Compound; Case; Theory; Remark; Quadrupole coupling C_Q of ¹⁷O [MHz]; Field-gradient asymmetry η
amorphous InGaZnO4 with a low mass density of 4.75 g cm⁻³; O atom (bonded to 2 In and 2 Zn at 1.88 to 2.28 Å), defect-free, quenched sample 6; r²SCAN; "such values missed their lab check; a learned potential made the glass"; 2.29; 0.33